Calculated properties

Compound  Case  Theory  Remark  Transition-state energy above the adsorbed reactants [eV]  Barrier height measured from the separated reactants [eV]  Reverse barrier from the adsorbed products [eV]  Overall energy barrier including desorption (largest rise from any state to a subsequent one) [eV]
α-cristobalite SiO2(101) with 4.9 single silanols per nm²  reaction O-H* + Ta(NtBu)(NMe2)3 → O-Ta(NtBu)(NMe2)2* + HNMe2 (first ligand exchange), 1.63 nm² cell  rev-vdW-DF2//r2SCAN+rVV10  r2SCAN+rVV10 missed its lab check on barriers; a barrierless path may exist; a lower path may exist  0.11  -0.98  1.18  0.88